Computed values

crystal; space group; functional; single-crystal elastic constant C33 [GPa]; single-crystal elastic constant C44 [GPa]
SiGe; No. 166; DFT-LDA; 172.0; 49.52